{"formula": "Sc2NiPd5", "sg": "Pbam", "xc": "DFT-r2SCAN", "ρλ along the worst axis [×10⁻¹⁶ Ω m²]": 17.5, "charge-current spin polarization P_j [%]": 15}